Calculated properties

amorphous indium zinc oxide with an atomic In:Zn ratio of 1:1, Zn atom (with a share of the trapped electrons; neighbours O at 1.90, 1.94 and 1.97 Å; nearest metal Zn at 3.04 Å; 2.55 Å from the defect) at an O vacancy (charge 0; the missing O was bonded to 3 In and 1 Zn; nearest metals In at 2.0 Å, In at 2.4 Å, Zn at 2.6 Å, In at 2.8 Å and Zn at 3.4 Å) by r²SCAN (remark: a learned potential made the glass) => gain of s electrons in the atom's sphere (relative to the same atom without the defect) 0.05